Relaxed structures from a DFT study of Sn(NMe2)4 adsorbed on fluorinated anatase TiO2(101), with 5.2 terminal F and 5.2 bridging F per nm²

They can include metastable forms and reference structures, such as a clean host or a free molecule. Learned potentials proposed many of the starting structures, and made any amorphous part.

A slab (C8F24H24N4O84SnTi48), relaxed in r2SCAN+rVV10 with the first 42 atoms held:
193
Lattice="11.3252 0 0 0 10.2475 0 0 0 39" pbc="T T F"
F 3.767 3.546 5.002
F 7.538 3.544 5.002
F 11.314 3.545 5
F 1.879 8.669 5.002
F 5.65 8.667 5.001
F 9.429 8.669 5.001
F 3.764 1.224 6.089
F 7.542 1.224 6.09
F 11.317 1.224 6.089
F 1.877 6.347 6.089
F 5.652 6.347 6.089
F 9.429 6.348 6.089
Ti 3.766 3.128 6.697
Ti 7.542 3.128 6.697
Ti 11.317 3.127 6.695
Ti 1.878 8.25 6.697
Ti 5.652 8.25 6.696
Ti 9.428 8.251 6.696
O 1.878 3.411 6.979
O 5.653 3.412 6.982
O 9.428 3.411 6.98
O 3.765 8.535 6.982
O 7.541 8.535 6.98
O 11.316 8.536 6.98
O 3.765 4.921 7.495
O 7.541 4.921 7.494
O 11.316 4.92 7.494
O 1.878 10.044 7.495
O 5.653 10.044 7.493
O 9.428 10.045 7.494
Ti 3.766 0.142 7.724
Ti 7.541 0.141 7.724
Ti 11.317 0.142 7.724
Ti 1.879 5.265 7.725
Ti 5.654 5.265 7.725
Ti 9.43 5.266 7.725
O 3.767 1.957 8.402
O 7.542 1.957 8.403
O 11.316 1.958 8.403
O 1.879 7.081 8.402
O 5.655 7.081 8.403
O 9.43 7.081 8.403
O 1.878 4.924 9.572
O 5.654 4.924 9.571
O 9.429 4.924 9.571
O 3.766 10.048 9.571
O 7.541 10.047 9.571
O 11.316 10.048 9.572
Ti 3.766 1.677 10.265
Ti 7.541 1.678 10.264
Ti 11.317 1.677 10.265
Ti 1.879 6.801 10.266
Ti 5.654 6.802 10.266
Ti 9.43 6.802 10.266
O 1.879 2.024 10.463
O 5.654 2.024 10.464
O 9.429 2.023 10.464
O 3.766 7.147 10.464
O 7.542 7.147 10.464
O 11.317 7.148 10.465
O 3.766 3.507 11.039
O 7.542 3.506 11.038
O 11.317 3.506 11.038
O 1.879 8.63 11.038
O 5.654 8.63 11.037
O 9.429 8.63 11.04
Ti 1.879 3.858 11.215
Ti 5.654 3.858 11.214
Ti 9.429 3.857 11.213
Ti 3.766 8.981 11.215
Ti 7.542 8.981 11.213
Ti 11.317 8.982 11.216
O 3.766 0.59 11.91
O 7.541 0.591 11.909
O 11.318 0.591 11.911
O 1.878 5.714 11.911
O 5.654 5.714 11.91
O 9.43 5.713 11.91
O 1.878 3.555 13.106
O 5.655 3.556 13.105
O 9.431 3.553 13.105
O 3.767 8.678 13.104
O 7.54 8.68 13.104
O 11.318 8.68 13.108
Ti 3.766 0.288 13.774
Ti 7.542 0.29 13.77
Ti 11.317 0.289 13.775
Ti 1.879 5.413 13.775
Ti 5.654 5.414 13.773
Ti 9.431 5.413 13.772
O 1.878 0.642 13.975
O 5.654 0.642 13.974
O 9.429 0.646 13.968
O 3.767 5.767 13.972
O 7.542 5.767 13.972
O 11.317 5.766 13.977
O 3.767 2.12 14.559
O 7.542 2.12 14.559
O 11.316 2.12 14.564
O 1.878 7.245 14.56
O 5.655 7.245 14.56
O 9.43 7.244 14.556
Ti 1.879 2.467 14.734
Ti 5.653 2.466 14.733
Ti 9.428 2.466 14.732
Ti 3.767 7.589 14.737
Ti 7.543 7.588 14.733
Ti 11.317 7.59 14.739
O 9.425 4.349 15.436
O 1.883 4.351 15.438
O 5.653 4.353 15.437
O 3.765 9.473 15.434
O 7.554 9.477 15.435
O 11.305 9.478 15.442
O 1.88 2.196 16.628
O 5.659 2.196 16.623
O 9.429 2.193 16.633
O 3.764 7.319 16.626
O 7.547 7.32 16.623
O 11.314 7.322 16.629
Ti 1.883 4.036 17.26
Ti 5.65 4.036 17.258
Ti 9.432 4.049 17.258
Ti 3.764 9.153 17.256
Ti 7.538 9.164 17.253
Ti 11.317 9.156 17.263
O 3.765 4.378 17.516
O 7.54 4.369 17.527
O 11.32 4.384 17.504
O 1.877 9.506 17.502
O 5.652 9.503 17.497
O 9.429 9.494 17.547
O 3.768 0.758 18.041
O 7.543 0.763 18.033
O 5.654 5.883 18.041
O 9.428 5.889 18.036
O 11.313 0.755 18.07
O 1.881 5.883 18.058
Ti 1.879 1.05 18.298
Ti 5.644 1.046 18.291
Ti 9.424 1.062 18.287
Ti 3.766 6.171 18.32
Ti 7.536 6.17 18.297
Ti 11.321 6.167 18.311
F 5.625 2.947 18.92
F 1.866 2.95 18.926
F 9.47 2.971 18.917
F 0.029 8.069 18.928
F 3.768 8.075 18.925
F 7.496 8.08 18.915
F 1.909 0.633 20.018
F 5.686 0.626 20.015
F 11.285 5.749 20.028
F 3.783 5.759 20.032
F 7.559 5.786 20.026
F 9.378 0.718 20.05
H 9.314 8.494 20.41
H 7.135 2.609 20.725
H 0.11 2.221 20.997
H 8.752 3.135 21.211
H 6.924 8.937 21.234
C 9.591 8.278 21.447
C 7.737 2.978 21.564
H 9.532 7.19 21.578
H 10.627 8.583 21.593
H 7.32 3.951 21.852
C 0.02 2.409 22.075
H 1.074 10.107 22.068
H 10.626 3.215 22.222
H 7.201 7.494 22.211
C 7.314 8.584 22.198
H 5.697 1.416 22.447
H 0.996 2.763 22.424
N 8.715 8.918 22.405
N 7.7 2.086 22.704
N 10.961 1.235 22.828
C 0.693 0.262 23.015
Sn 9.048 0.603 23.011
H 6.701 9.002 23
C 6.353 1.875 23.2
H 1.54 0.731 23.532
H 5.913 2.843 23.471
H 0.346 9.678 23.633
H 6.367 1.238 24.087
H 9.207 8.525 24.933
N 8.706 0.303 25.006
H 8.322 2.331 25.362
C 9.13 9.336 25.659
C 8.664 1.441 25.894
H 10.099 9.452 26.171
H 9.647 1.667 26.337
H 8.4 9.034 26.424
H 7.972 1.251 26.727

A slab (C8F24H24N4O84SnTi48), relaxed in r2SCAN+rVV10 with the first 42 atoms held:
193
Lattice="11.3252 0 0 0 10.2475 0 0 0 39" pbc="T T F"
F 3.767 3.546 5.002
F 7.538 3.544 5.002
F 11.314 3.545 5
F 1.879 8.669 5.002
F 5.65 8.667 5.001
F 9.429 8.669 5.001
F 3.764 1.224 6.089
F 7.542 1.224 6.09
F 11.317 1.224 6.089
F 1.877 6.347 6.089
F 5.652 6.347 6.089
F 9.429 6.348 6.089
Ti 3.766 3.128 6.697
Ti 7.542 3.128 6.697
Ti 11.317 3.127 6.695
Ti 1.878 8.25 6.697
Ti 5.652 8.25 6.696
Ti 9.428 8.251 6.696
O 1.878 3.411 6.979
O 5.653 3.412 6.982
O 9.428 3.411 6.98
O 3.765 8.535 6.982
O 7.541 8.535 6.98
O 11.316 8.536 6.98
O 3.765 4.921 7.495
O 7.541 4.921 7.494
O 11.316 4.92 7.494
O 1.878 10.044 7.495
O 5.653 10.044 7.493
O 9.428 10.045 7.494
Ti 3.766 0.142 7.724
Ti 7.541 0.141 7.724
Ti 11.317 0.142 7.724
Ti 1.879 5.265 7.725
Ti 5.654 5.265 7.725
Ti 9.43 5.266 7.725
O 3.767 1.957 8.402
O 7.542 1.957 8.403
O 11.316 1.958 8.403
O 1.879 7.081 8.402
O 5.655 7.081 8.403
O 9.43 7.081 8.403
O 1.878 4.924 9.571
O 5.654 4.923 9.572
O 9.428 4.923 9.571
O 3.766 10.048 9.571
O 7.54 10.047 9.571
O 11.316 10.048 9.571
Ti 3.766 1.677 10.265
Ti 7.541 1.677 10.265
Ti 11.316 1.678 10.265
Ti 1.878 6.8 10.265
Ti 5.653 6.8 10.265
Ti 9.429 6.801 10.266
O 1.879 2.023 10.464
O 5.654 2.023 10.465
O 9.428 2.023 10.465
O 3.766 7.147 10.464
O 7.541 7.146 10.465
O 11.316 7.147 10.464
O 3.767 3.506 11.037
O 7.541 3.506 11.039
O 11.316 3.506 11.037
O 1.878 8.63 11.038
O 5.653 8.63 11.038
O 9.428 8.63 11.037
Ti 1.879 3.856 11.216
Ti 5.654 3.857 11.216
Ti 9.429 3.857 11.215
Ti 3.766 8.982 11.214
Ti 7.541 8.98 11.213
Ti 11.316 8.982 11.213
O 3.768 0.59 11.91
O 7.541 0.589 11.911
O 11.315 0.59 11.909
O 1.878 5.713 11.91
O 5.652 5.713 11.911
O 9.428 5.713 11.91
O 1.879 3.553 13.102
O 5.653 3.554 13.106
O 9.429 3.555 13.106
O 3.766 8.679 13.104
O 7.54 8.677 13.104
O 11.314 8.678 13.104
Ti 3.767 0.289 13.774
Ti 7.54 0.288 13.772
Ti 11.317 0.289 13.773
Ti 1.877 5.41 13.774
Ti 5.652 5.41 13.775
Ti 9.428 5.412 13.773
O 1.879 0.641 13.97
O 5.654 0.641 13.975
O 9.428 0.641 13.975
O 3.765 5.764 13.976
O 7.54 5.765 13.972
O 11.315 5.765 13.974
O 3.767 2.12 14.558
O 7.541 2.119 14.559
O 11.316 2.119 14.557
O 1.877 7.243 14.559
O 5.653 7.243 14.557
O 9.427 7.244 14.557
Ti 1.879 2.462 14.739
Ti 5.654 2.464 14.74
Ti 9.428 2.463 14.736
Ti 3.765 7.591 14.734
Ti 7.54 7.587 14.732
Ti 11.316 7.59 14.732
O 1.874 4.345 15.433
O 5.657 4.35 15.44
O 9.421 4.352 15.439
O 3.765 9.478 15.438
O 7.54 9.47 15.436
O 11.321 9.476 15.436
O 1.881 2.189 16.624
O 5.654 2.193 16.63
O 9.43 2.194 16.626
O 3.769 7.323 16.622
O 7.538 7.312 16.629
O 11.306 7.321 16.622
Ti 1.877 4.027 17.255
Ti 5.646 4.029 17.261
Ti 9.43 4.031 17.257
Ti 3.765 9.159 17.262
Ti 7.539 9.165 17.258
Ti 11.319 9.161 17.259
O 3.763 4.368 17.506
O 7.539 4.372 17.528
O 11.312 4.37 17.511
O 1.881 9.498 17.52
O 5.654 9.501 17.517
O 9.429 9.497 17.512
O 7.543 0.761 18.037
O 11.316 0.758 18.045
O 1.876 5.886 17.999
O 3.768 0.757 18.062
O 5.648 5.878 18.052
O 9.428 5.876 18.065
Ti 1.879 1.045 18.322
Ti 5.652 1.044 18.317
Ti 9.431 1.039 18.305
Ti 3.757 6.17 18.291
Ti 7.537 6.172 18.286
Ti 11.323 6.173 18.288
F 1.873 2.949 18.924
F 5.64 2.949 18.931
F 9.432 2.942 18.924
F 3.777 8.068 18.921
F 7.542 8.081 18.918
F 11.311 8.075 18.92
F 1.863 0.636 20.033
F 5.696 0.639 20.036
F 9.418 0.628 20.028
F 0.052 5.767 20.009
F 3.701 5.75 20.003
F 7.521 5.797 20.035
H 7.516 3.433 20.613
H 9.339 7.533 20.73
H 10.019 4.154 21.012
H 6.877 8.211 21.215
H 7.836 2.026 21.627
C 7.547 3.083 21.652
H 5.423 6.139 21.737
C 9.514 7.668 21.806
H 10.135 2.646 21.917
H 9.866 8.698 21.943
C 9.866 3.705 22
H 6.543 3.16 22.071
H 10.311 6.988 22.109
H 4.69 4.612 22.235
C 7.229 8.344 22.247
H 7.574 9.382 22.33
N 8.498 3.814 22.466
C 4.992 5.609 22.587
N 8.318 7.454 22.593
H 10.546 4.189 22.705
H 4.077 6.14 22.879
H 6.387 8.198 22.925
Sn 7.911 5.591 23.309
N 5.925 5.564 23.696
H 5.229 3.746 24.568
C 5.444 4.796 24.824
H 9.291 3.466 24.93
N 9.018 5.537 24.994
H 4.511 5.234 25.202
H 8.914 7.608 25.267
C 9.478 4.311 25.595
H 6.174 4.808 25.636
H 10.556 4.355 25.805
C 9.281 6.718 25.78
H 10.36 6.851 25.946
H 8.97 4.108 26.551
H 8.804 6.66 26.77

A slab (C8F24H24N4O84SnTi48), relaxed in r2SCAN+rVV10 with the first 42 atoms held:
193
Lattice="11.3252 0 0 0 10.2475 0 0 0 39" pbc="T T F"
F 3.767 3.546 5.002
F 7.538 3.544 5.002
F 11.314 3.545 5
F 1.879 8.669 5.002
F 5.65 8.667 5.001
F 9.429 8.669 5.001
F 3.764 1.224 6.089
F 7.542 1.224 6.09
F 11.317 1.224 6.089
F 1.877 6.347 6.089
F 5.652 6.347 6.089
F 9.429 6.348 6.089
Ti 3.766 3.128 6.697
Ti 7.542 3.128 6.697
Ti 11.317 3.127 6.695
Ti 1.878 8.25 6.697
Ti 5.652 8.25 6.696
Ti 9.428 8.251 6.696
O 1.878 3.411 6.979
O 5.653 3.412 6.982
O 9.428 3.411 6.98
O 3.765 8.535 6.982
O 7.541 8.535 6.98
O 11.316 8.536 6.98
O 3.765 4.921 7.495
O 7.541 4.921 7.494
O 11.316 4.92 7.494
O 1.878 10.044 7.495
O 5.653 10.044 7.493
O 9.428 10.045 7.494
Ti 3.766 0.142 7.724
Ti 7.541 0.141 7.724
Ti 11.317 0.142 7.724
Ti 1.879 5.265 7.725
Ti 5.654 5.265 7.725
Ti 9.43 5.266 7.725
O 3.767 1.957 8.402
O 7.542 1.957 8.403
O 11.316 1.958 8.403
O 1.879 7.081 8.402
O 5.655 7.081 8.403
O 9.43 7.081 8.403
O 1.876 4.926 9.571
O 5.654 4.928 9.564
O 9.431 4.926 9.571
O 3.767 10.046 9.568
O 7.54 10.045 9.568
O 11.316 10.048 9.571
Ti 3.765 1.677 10.266
Ti 7.543 1.677 10.266
Ti 11.316 1.674 10.264
Ti 1.878 6.798 10.265
Ti 5.654 6.809 10.265
Ti 9.43 6.798 10.266
O 1.877 2.019 10.468
O 5.654 2.019 10.469
O 9.431 2.019 10.469
O 3.764 7.149 10.462
O 7.545 7.149 10.462
O 11.317 7.144 10.47
O 3.763 3.508 11.024
O 7.545 3.508 11.024
O 11.317 3.508 11.024
O 1.877 8.631 11.033
O 5.654 8.634 11.04
O 9.432 8.631 11.034
Ti 1.877 3.854 11.223
Ti 5.654 3.859 11.207
Ti 9.431 3.854 11.223
Ti 3.763 8.982 11.217
Ti 7.546 8.982 11.217
Ti 11.317 8.98 11.224
O 3.755 0.585 11.904
O 7.554 0.584 11.904
O 11.317 0.589 11.915
O 1.88 5.71 11.915
O 5.654 5.73 11.895
O 9.429 5.709 11.915
O 1.861 3.548 13.103
O 9.448 3.548 13.103
O 5.654 3.582 13.066
O 3.753 8.676 13.104
O 7.555 8.676 13.104
O 11.317 8.675 13.108
Ti 3.767 0.282 13.775
Ti 7.542 0.282 13.774
Ti 11.317 0.28 13.78
Ti 1.877 5.403 13.78
Ti 5.654 5.423 13.76
Ti 9.432 5.403 13.78
O 5.655 0.621 13.941
O 1.875 0.624 13.988
O 9.434 0.624 13.987
O 3.762 5.768 13.978
O 7.547 5.768 13.977
O 11.317 5.759 13.986
O 3.757 2.125 14.489
O 7.552 2.125 14.489
O 5.654 7.257 14.532
O 11.317 2.106 14.593
O 1.878 7.239 14.565
O 9.431 7.239 14.565
Ti 5.655 2.45 14.701
Ti 3.766 7.59 14.741
Ti 7.543 7.59 14.741
Ti 1.886 2.447 14.751
Ti 9.423 2.447 14.751
Ti 11.317 7.585 14.756
O 1.874 4.324 15.439
O 9.435 4.324 15.439
O 5.655 4.367 15.4
O 11.317 9.469 15.445
O 3.783 9.488 15.454
O 7.526 9.488 15.454
O 5.655 2.181 16.499
O 1.961 2.156 16.64
O 9.348 2.156 16.64
O 3.785 7.321 16.617
O 7.524 7.321 16.617
O 11.317 7.326 16.631
Ti 5.655 3.902 17.182
Ti 1.892 4.021 17.269
Ti 9.418 4.021 17.269
Ti 3.822 9.149 17.277
Ti 7.488 9.149 17.277
Ti 11.317 9.198 17.276
O 3.788 4.33 17.499
O 7.522 4.33 17.5
O 11.317 4.334 17.522
O 5.655 9.434 17.55
O 1.904 9.549 17.51
O 9.406 9.549 17.51
O 11.318 0.786 18.018
O 1.886 5.85 18.008
O 9.424 5.85 18.008
O 5.655 5.868 18.03
Ti 1.897 1.038 18.333
Ti 9.414 1.038 18.332
Ti 3.801 6.127 18.284
Ti 7.508 6.127 18.284
Ti 11.317 6.153 18.274
O 3.846 0.68 18.36
O 7.464 0.68 18.359
F 5.653 2.773 18.836
F 1.915 2.954 18.933
F 9.396 2.954 18.933
F 3.698 8.011 18.904
F 7.611 8.011 18.904
F 11.318 8.092 18.901
Ti 5.655 0.802 18.974
F 3.783 5.688 20.001
F 7.527 5.687 20.001
F 11.317 5.799 19.998
F 1.716 0.685 20.058
F 9.594 0.685 20.058
F 5.655 9.597 20.12
H 4.423 3.316 20.628
H 6.894 3.317 20.622
H 3.244 9.304 20.817
H 8.077 9.299 20.815
N 5.66 1.628 21.033
H 3.547 1.85 21.134
H 7.772 1.853 21.13
C 4.447 2.448 21.286
C 6.872 2.45 21.282
H 7.777 7.716 21.547
H 3.536 7.723 21.556
C 3.167 8.741 21.74
C 8.151 8.732 21.735
H 2.103 8.67 21.997
H 9.214 8.656 21.994
H 4.458 2.81 22.319
H 6.862 2.814 22.314
Sn 5.662 0.089 22.536
N 3.872 9.413 22.813
N 7.448 9.403 22.811
H 7.18 7.64 23.986
H 4.126 7.658 24.002
C 3.759 8.694 24.071
C 7.551 8.674 24.064
N 5.668 1.211 24.229
H 3.579 1.343 24.333
H 7.759 1.328 24.322
H 2.704 8.645 24.366
H 8.605 8.619 24.363
H 6.928 2.845 24.721
H 4.422 2.856 24.721
C 6.877 1.748 24.809
C 4.467 1.758 24.813
H 4.309 9.205 24.862
H 7 9.182 24.857
H 4.409 1.527 25.888
H 6.939 1.512 25.882

A slab (C8F24H24N4O84SnTi48), relaxed in r2SCAN+rVV10 with the first 42 atoms held:
193
Lattice="11.3252 0 0 0 10.2475 0 0 0 39" pbc="T T F"
F 3.767 3.546 5.002
F 7.538 3.544 5.002
F 11.314 3.545 5
F 1.879 8.669 5.002
F 5.65 8.667 5.001
F 9.429 8.669 5.001
F 3.764 1.224 6.089
F 7.542 1.224 6.09
F 11.317 1.224 6.089
F 1.877 6.347 6.089
F 5.652 6.347 6.089
F 9.429 6.348 6.089
Ti 3.766 3.128 6.697
Ti 7.542 3.128 6.697
Ti 11.317 3.127 6.695
Ti 1.878 8.25 6.697
Ti 5.652 8.25 6.696
Ti 9.428 8.251 6.696
O 1.878 3.411 6.979
O 5.653 3.412 6.982
O 9.428 3.411 6.98
O 3.765 8.535 6.982
O 7.541 8.535 6.98
O 11.316 8.536 6.98
O 3.765 4.921 7.495
O 7.541 4.921 7.494
O 11.316 4.92 7.494
O 1.878 10.044 7.495
O 5.653 10.044 7.493
O 9.428 10.045 7.494
Ti 3.766 0.142 7.724
Ti 7.541 0.141 7.724
Ti 11.317 0.142 7.724
Ti 1.879 5.265 7.725
Ti 5.654 5.265 7.725
Ti 9.43 5.266 7.725
O 3.767 1.957 8.402
O 7.542 1.957 8.403
O 11.316 1.958 8.403
O 1.879 7.081 8.402
O 5.655 7.081 8.403
O 9.43 7.081 8.403
O 1.878 4.924 9.572
O 5.653 4.924 9.572
O 9.429 4.924 9.571
O 3.766 10.048 9.571
O 7.541 10.047 9.571
O 11.316 10.048 9.572
Ti 3.766 1.677 10.265
Ti 7.541 1.678 10.264
Ti 11.317 1.678 10.265
Ti 1.878 6.802 10.266
Ti 5.653 6.802 10.266
Ti 9.43 6.802 10.266
O 1.879 2.024 10.464
O 5.653 2.024 10.464
O 9.429 2.023 10.464
O 3.766 7.147 10.464
O 7.542 7.147 10.464
O 11.316 7.148 10.465
O 3.766 3.506 11.04
O 7.541 3.506 11.039
O 11.316 3.506 11.039
O 1.878 8.63 11.039
O 5.654 8.63 11.037
O 9.429 8.63 11.04
Ti 1.878 3.858 11.215
Ti 5.653 3.858 11.214
Ti 9.429 3.857 11.213
Ti 3.766 8.982 11.215
Ti 7.541 8.981 11.213
Ti 11.317 8.983 11.216
O 3.765 0.59 11.91
O 7.541 0.591 11.909
O 11.317 0.591 11.911
O 1.877 5.714 11.911
O 5.654 5.715 11.91
O 9.43 5.713 11.91
O 1.877 3.555 13.106
O 5.655 3.556 13.105
O 9.43 3.554 13.105
O 3.766 8.679 13.104
O 7.539 8.68 13.104
O 11.318 8.681 13.108
Ti 3.765 0.288 13.774
Ti 7.541 0.291 13.771
Ti 11.316 0.289 13.775
Ti 1.878 5.413 13.775
Ti 5.653 5.414 13.774
Ti 9.43 5.414 13.772
O 1.878 0.643 13.975
O 5.654 0.642 13.974
O 9.429 0.647 13.969
O 3.766 5.768 13.972
O 7.542 5.767 13.972
O 11.316 5.766 13.977
O 3.766 2.12 14.56
O 7.542 2.121 14.559
O 11.316 2.121 14.564
O 1.877 7.245 14.561
O 5.654 7.245 14.561
O 9.429 7.244 14.556
Ti 1.878 2.467 14.735
Ti 5.653 2.467 14.733
Ti 9.427 2.467 14.732
Ti 3.766 7.589 14.737
Ti 7.543 7.589 14.733
Ti 11.316 7.591 14.739
O 9.424 4.349 15.436
O 1.882 4.352 15.438
O 5.652 4.353 15.437
O 3.764 9.474 15.435
O 7.553 9.477 15.435
O 11.304 9.479 15.443
O 1.879 2.197 16.629
O 5.658 2.197 16.623
O 9.428 2.193 16.633
O 3.763 7.32 16.627
O 7.546 7.321 16.624
O 11.314 7.323 16.63
Ti 1.883 4.036 17.261
Ti 5.649 4.036 17.258
Ti 9.432 4.049 17.258
Ti 3.763 9.154 17.256
Ti 7.538 9.164 17.253
Ti 11.316 9.156 17.263
O 3.764 4.378 17.516
O 7.54 4.37 17.527
O 11.32 4.385 17.504
O 1.877 9.507 17.503
O 5.651 9.504 17.497
O 9.428 9.495 17.547
O 3.768 0.759 18.042
O 7.542 0.764 18.033
O 5.653 5.884 18.041
O 9.427 5.89 18.035
O 11.312 0.756 18.072
O 1.88 5.883 18.059
Ti 5.644 1.047 18.291
Ti 1.878 1.05 18.299
Ti 9.423 1.063 18.288
Ti 3.766 6.173 18.321
Ti 7.536 6.17 18.296
Ti 11.321 6.168 18.311
F 5.624 2.947 18.92
F 1.866 2.951 18.926
F 9.47 2.971 18.918
F 0.029 8.071 18.93
F 3.768 8.076 18.926
F 7.492 8.08 18.915
F 1.91 0.634 20.019
F 5.686 0.627 20.015
F 3.783 5.759 20.032
F 7.559 5.786 20.024
F 11.283 5.75 20.028
F 9.374 0.717 20.051
H 9.295 8.485 20.397
H 7.135 2.615 20.721
H 0.101 2.213 21.001
H 8.754 3.135 21.211
H 6.899 8.927 21.229
C 9.57 8.269 21.435
C 7.737 2.981 21.561
H 9.506 7.181 21.566
H 10.606 8.571 21.581
H 7.323 3.954 21.85
C 0.017 2.393 22.081
H 1.052 10.08 22.056
H 10.628 3.203 22.238
H 7.179 7.489 22.213
C 7.294 8.58 22.194
H 5.691 1.423 22.439
H 0.997 2.737 22.429
N 8.695 8.914 22.392
N 7.695 2.086 22.699
N 10.951 1.216 22.826
C 0.678 0.236 23.005
Sn 9.035 0.595 23.004
H 6.686 9.004 22.996
C 6.346 1.88 23.194
H 1.531 0.697 23.519
H 5.909 2.849 23.463
H 0.328 9.652 23.623
H 6.357 1.244 24.081
H 9.163 8.502 24.914
N 8.684 0.286 24.996
H 8.321 2.315 25.363
C 9.093 9.31 25.643
C 8.652 1.419 25.891
H 10.062 9.413 26.158
H 9.637 1.632 26.337
H 8.358 9.013 26.404
H 7.957 1.231 26.721

A slab (C8F24H24N4O84SnTi48), relaxed in r2SCAN+rVV10 with the first 42 atoms held:
193
Lattice="11.3252 0 0 0 10.2475 0 0 0 39" pbc="T T F"
F 3.767 3.546 5.002
F 7.538 3.544 5.002
F 11.314 3.545 5
F 1.879 8.669 5.002
F 5.65 8.667 5.001
F 9.429 8.669 5.001
F 3.764 1.224 6.089
F 7.542 1.224 6.09
F 11.317 1.224 6.089
F 1.877 6.347 6.089
F 5.652 6.347 6.089
F 9.429 6.348 6.089
Ti 3.766 3.128 6.697
Ti 7.542 3.128 6.697
Ti 11.317 3.127 6.695
Ti 1.878 8.25 6.697
Ti 5.652 8.25 6.696
Ti 9.428 8.251 6.696
O 1.878 3.411 6.979
O 5.653 3.412 6.982
O 9.428 3.411 6.98
O 3.765 8.535 6.982
O 7.541 8.535 6.98
O 11.316 8.536 6.98
O 3.765 4.921 7.495
O 7.541 4.921 7.494
O 11.316 4.92 7.494
O 1.878 10.044 7.495
O 5.653 10.044 7.493
O 9.428 10.045 7.494
Ti 3.766 0.142 7.724
Ti 7.541 0.141 7.724
Ti 11.317 0.142 7.724
Ti 1.879 5.265 7.725
Ti 5.654 5.265 7.725
Ti 9.43 5.266 7.725
O 3.767 1.957 8.402
O 7.542 1.957 8.403
O 11.316 1.958 8.403
O 1.879 7.081 8.402
O 5.655 7.081 8.403
O 9.43 7.081 8.403
O 1.88 4.922 9.574
O 5.653 4.922 9.577
O 9.428 4.923 9.573
O 3.768 10.045 9.575
O 7.539 10.044 9.574
O 11.317 10.046 9.571
Ti 3.769 1.673 10.267
Ti 7.538 1.675 10.267
Ti 11.318 1.679 10.265
Ti 1.884 6.803 10.268
Ti 5.653 6.794 10.268
Ti 9.426 6.807 10.269
O 1.88 2.024 10.463
O 5.654 2.024 10.464
O 9.428 2.025 10.463
O 3.768 7.147 10.463
O 7.539 7.147 10.462
O 11.318 7.146 10.461
O 11.317 3.505 11.047
O 1.882 8.626 11.048
O 9.427 8.628 11.046
O 3.767 3.501 11.053
O 7.54 3.502 11.052
O 5.653 8.625 11.056
Ti 1.882 3.86 11.196
Ti 5.653 3.858 11.215
Ti 9.427 3.861 11.187
Ti 3.77 8.983 11.212
Ti 7.537 8.981 11.207
Ti 11.318 8.976 11.197
O 3.772 0.585 11.918
O 7.535 0.584 11.915
O 11.32 0.587 11.909
O 1.887 5.713 11.918
O 5.654 5.71 11.925
O 9.422 5.717 11.915
O 1.88 3.547 13.112
O 5.651 3.544 13.124
O 9.432 3.553 13.102
O 3.768 8.668 13.124
O 7.542 8.665 13.12
O 11.316 8.662 13.101
Ti 3.772 0.273 13.779
Ti 7.533 0.276 13.774
Ti 11.321 0.282 13.76
Ti 1.886 5.411 13.777
Ti 5.653 5.391 13.784
Ti 9.425 5.422 13.773
O 1.882 0.64 13.966
O 5.653 0.628 13.985
O 9.429 0.637 13.961
O 3.769 5.757 13.991
O 7.539 5.761 13.988
O 11.318 5.761 13.964
O 3.77 2.107 14.584
O 7.538 2.109 14.566
O 11.318 2.103 14.591
Ti 9.426 2.464 14.649
O 1.883 7.229 14.586
O 5.653 7.231 14.595
O 9.427 7.231 14.591
Ti 1.885 2.463 14.68
Ti 5.654 2.453 14.737
Ti 3.772 7.586 14.737
Ti 7.532 7.587 14.728
Ti 11.32 7.578 14.701
O 9.438 4.339 15.449
O 0.005 9.454 15.418
O 1.87 4.335 15.46
O 5.656 4.326 15.471
O 3.767 9.47 15.468
O 7.532 9.472 15.459
O 1.934 2.162 16.64
O 9.368 2.161 16.603
O 0.001 7.302 16.649
O 5.661 2.153 16.682
O 3.775 7.307 16.668
O 7.524 7.311 16.669
Ti 11.323 9.147 17.218
Ti 1.893 4.039 17.267
Ti 5.654 3.976 17.277
Ti 9.419 4.056 17.254
Ti 3.778 9.127 17.276
Ti 7.529 9.133 17.265
O 3.771 4.352 17.539
O 7.54 4.355 17.537
O 11.317 4.353 17.539
O 1.886 9.485 17.523
O 5.655 9.52 17.53
O 9.427 9.495 17.47
O 11.32 0.776 17.891
O 9.428 5.859 18.035
Ti 9.438 1.082 18.09
O 1.881 5.858 18.062
O 5.657 5.851 18.111
O 3.743 0.717 18.211
O 7.572 0.708 18.215
Ti 1.874 1.076 18.165
Ti 3.785 6.155 18.325
Ti 7.523 6.158 18.309
Ti 11.32 6.165 18.267
Ti 5.652 1.034 18.37
F 9.445 2.874 18.927
F 11.278 8.122 18.948
F 1.857 2.897 18.957
F 5.659 2.925 18.987
F 3.809 8.049 18.966
F 7.557 8.067 18.971
F 9.897 0.499 20.008
F 11.295 5.836 20.028
F 1.42 0.572 20.052
F 5.663 0.61 20.112
F 3.722 5.753 20.055
F 7.609 5.774 20.051
H 1.721 8.144 20.398
H 9.51 8.198 20.492
H 7.866 9.85 20.779
H 10.631 3.487 21.042
H 2.976 8.984 21.322
C 2.095 8.336 21.399
Sn 11.243 0.157 21.51
H 1.653 2.994 21.541
C 9.413 8.021 21.561
H 8.506 7.437 21.715
H 9.347 2.569 21.837
H 2.408 7.376 21.823
C 8.002 9.956 21.849
H 10.296 7.505 21.927
C 10.344 2.99 21.975
H 7.972 0.763 22.109
N 1.038 8.884 22.247
N 9.308 9.347 22.229
H 7.191 9.424 22.348
N 11.3 1.966 22.396
C 1.331 2.516 22.474
H 2.053 1.736 22.727
H 10.286 3.755 22.758
H 1.357 3.269 23.27
C 1.521 9.141 23.6
H 2.416 9.782 23.633
N 9.483 9.188 23.678
H 8.942 7.155 23.837
H 9.8 1.006 23.91
H 1.792 8.18 24.053
H 7.587 8.275 24.138
H 0.74 9.588 24.216
C 8.669 8.12 24.252
C 9.225 0.199 24.369
H 8.161 0.472 24.398
H 8.895 8.104 25.318
H 9.575 0.08 25.394
